Formula; System; Functional; Remark; C_Q(¹⁷O) [MHz]
amorphous InGaZnO4 (cooled at 270 K/ps); "O atom (bonded to 2 In, 1 Ga and 1 Zn; 3.56 Å from the defect) at interstitial H (charge -1; as H on metal; nearest metals Ga at 1.7 Å, Ga at 1.8 Å, Ga at 2.5 Å, In at 2.8 Å and Ga at 3.2 Å)"; LAK on r2SCAN geometries; "such values missed their lab check; a learned potential made the glass; usually not the lowest form at this charge; includes a lasting rearrangement of the glass"; -3.26